Simulation summary

Q: What does LAK on r2SCAN geometries give for an In atom (bonded to 6 O; 2.85 Å from the defect) at interstitial H (charge -1; as a hydroxyl; nearest metals In at 2.3 Å, In at 2.6 Å, In at 2.7 Å, In at 2.8 Å and In at 3.0 Å) in amorphous In2O3 (a-In2O3) (remark: such values missed their lab check, which had only other elements; a learned potential made the glass; it may ionize in a larger cell; metals trap two of the electrons, and in HSE06 such forms are almost never as stable as charge +1; includes a lasting rearrangement of the glass)?
A: The ¹¹⁵In quadrupolar coupling constant C_Q is 320 MHz.

Q: What does r2SCAN with semicore states give for an In atom (bonded to 5 O at 2.11 to 2.24 Å) (the higher in coupling of 2 such) in amorphous indium gallium zinc oxide with an atomic ratio of In:Ga:Zn = 2:1:1 (quenched structure 2, no defects) (remark: such values missed their lab check, which had only other elements; a learned potential made the glass)?
A: The ¹¹⁵In quadrupolar coupling constant C_Q is 252 MHz.

Q: What does r²SCAN give for an In atom (bonded to 6 O; 2.58 Å from the defect) at interstitial H (charge +1; as a hydroxyl; nearest metals Zn at 2.3 Å, In at 2.6 Å, Ga at 2.6 Å, Zn at 2.7 Å and In at 3.0 Å) in InGaZnO4 (amorphous, quench rate = 270 K/ps) (remark: such values missed their lab check, which had only other elements; a learned potential made the glass; the sign means little, as η is near 1)?
A: The ¹¹⁵In quadrupolar coupling constant C_Q is -199 MHz and the ηQ is 0.91.

Task: estimate the HSE06 on r2SCAN geometries result for an In atom (bonded to 6 O; 3.71 Å from the defect) at an O vacancy holding one H (charge -1; as H on metal; the missing O was bonded to 3 In and 1 Zn; nearest metals In at 1.9 Å, In at 2.2 Å, In at 2.2 Å, In at 2.4 Å and Zn at 2.9 Å) in amorphous In-Ga-Zn oxide (In:Ga:Zn = 4:2:3) (remark: such values missed their lab check, which had only other elements; a learned potential made the glass; it may ionize in a larger cell; metals trap two of the electrons, and in HSE06 such forms are almost never as stable as charge +1).
Answer: ¹¹⁵In quadrupolar coupling constant C_Q 66 MHz

Q: What does LAK on r2SCAN geometries give for an In atom (bonded to 6 O; 3.58 Å from the defect) at an O vacancy (charge 0; the missing O was bonded to 2 In, 1 Ga and 1 Zn; nearest metals Ga at 1.7 Å, Zn at 1.7 Å, In at 2.5 Å, In at 3.0 Å and Ga at 3.5 Å) in amorphous In-Ga-Zn oxide (In:Ga:Zn = 5:1:3) (remark: such values missed their lab check, which had only other elements; a learned potential made the glass)?
A: The ¹¹⁵In quadrupolar coupling constant C_Q is -277 MHz.

Q: What does LAK on r2SCAN geometries give for an In atom (bonded to 6 O at 2.06 to 2.40 Å) in amorphous indium gallium zinc oxide with an atomic ratio of In:Ga:Zn = 3:1:1 (quenched structure 3, no defects) (remark: such values missed their lab check, which had only other elements; a learned potential made the glass)?
A: The ¹¹⁵In quadrupolar coupling constant C_Q is -239 MHz.

Task: estimate the LAK on r2SCAN geometries result for an In atom (bonded to 5 O; 2.70 Å from the defect) at interstitial H (charge +1; as a hydroxyl; nearest metals In at 2.4 Å, Ga at 2.6 Å, In at 2.7 Å, In at 2.9 Å and Ga at 3.2 Å) in amorphous ternary oxide containing indium and gallium in a mole ratio of 3 to 1 (remark: such values missed their lab check, which had only other elements; a learned potential made the glass).
Answer: ¹¹⁵In quadrupolar coupling constant C_Q -350 MHz

Task: estimate the r²SCAN result for an In atom (bonded to 5 O; 3.78 Å from the defect) at an O vacancy holding one H (charge -1; as H on metal; the missing O was bonded to 1 In and 2 Ga; nearest metals In at 1.6 Å, Ga at 1.7 Å, Ga at 2.0 Å, Zn at 3.4 Å and In at 3.8 Å) in amorphous indium gallium zinc oxide with an atomic ratio of In:Ga:Zn = 1:2:1 (remark: such values missed their lab check, which had only other elements; a learned potential made the glass; metals trap two of the electrons, and in HSE06 such forms are almost never as stable as charge +1).
Answer: ¹¹⁵In quadrupolar coupling constant C_Q -248 MHz and ηQ 0.67